{"compound": "LaB2C2", "space_group": "P4/mbm, #127", "method": "GGA-PBEsol", "bulk modulus B [GPa]": 173}
{"compound": "ordered Na1.5Li1.5Sb", "space_group": "P3m1, #156", "method": "HSE06 with spin-orbit coupling", "offset of the lowest direct bandgap above the fundamental bandgap (HSE06 hybrid functional with spin–orbit interaction) [eV]": 0.10, "E_g(HSE06) − E_g(HSE06+SOC) [eV]": 0.20}
{"compound": "Li6SrPb2O6", "space_group": "R-3, #148", "method": "r²SCAN", "shear modulus G [GPa]": 40, "Young's modulus (Y) [GPa]": 100}
{"compound": "ScZr3C3Br2", "space_group": "P2/m, #10", "method": "r²SCAN", "bulk modulus B [GPa]": 57}
{"compound": "Cu7O8", "space_group": "C2/m, #12", "method": "r2SCAN+U+rVV10", "maximum local magnetic moment [μB]": 0.62, "magnetization [T]": 0.00, "magnitude of the spin polarisation of the Fermi-level density of states [%]": 0.00, "energy gain of the FM state over the most stable alternative spin configuration [meV per magnetic atom]": -27.7}
{"compound": "Ni3Cu2Be4Bi", "space_group": "P4/nmm, #129", "method": "r²SCAN", "formation energy from the elements [eV atom⁻¹]": -0.25}
{"compound": "Gd8Si8O27", "space_group": "P1, #1", "method": "r²SCAN", "remark": "the magnetic order is undecided", "maximum local magnetic moment [μB]": 6.88, "magnetization [T]": 0.00, "energy gain of the FM state over the most stable alternative spin configuration [meV per magnetic atom]": -1}
{"compound": "TiNi2Si2", "space_group": "I4/mmm", "system": "(116) surface", "method": "r²SCAN", "E_surf [J/m2]": 1.91}
{"compound": "CaHg2Cd2O4(OH)F", "space_group": "C2/m, #12", "method": "G0W0 from r2SCAN (with r2SCAN's spin-orbit coupling added)", "computed G0W0+SOC direct band gap [eV]": 2.80, "computed G0W0+SOC direct–fundamental gap difference [eV]": 0.00}
{"compound": "silicon(IV) oxide (SiO2)", "space_group": "P-1, #2", "experimental value": "SiO2 (amorphous, fused quartz): bulk modulus 36.4 GPa (ultrasonic)", "method": "r²SCAN", "bulk modulus B [GPa]": 20}
{"compound": "CuCoO2", "space_group": "P42/mmc, #131", "method": "r2SCAN+U", "maximum local magnetic moment [μB]": 2.43, "magnetization [T]": 0.00, "energy gain of the FM state over the most stable alternative spin configuration [meV per magnetic atom]": -36}
{"compound": "Rh2TaIn", "space_group": "I4/mmm, #139", "method": "r²SCAN", "V/N [Å^3/atom]": 16.0}
{"compound": "ordered Ba0.5Sr0.5Hf0.25Zr0.75O3", "space_group": "P21/c, #14", "method": "r²SCAN", "bulk modulus B [GPa]": 160}
{"compound": "Ba4Sb2O", "space_group": "Pcca", "method": "SCAN", "computed E_g [eV]": 0.67}
{"compound": "FeTi4Sn3O16", "space_group": "C2/m, #12", "method": "r2SCAN+U", "bulk modulus B [GPa]": 206}
{"compound": "CuAl2BO6", "space_group": "Pnma, #62", "system": "(001)-oriented surface", "method": "r2SCAN+U", "E_surf [J/m2]": 1.44}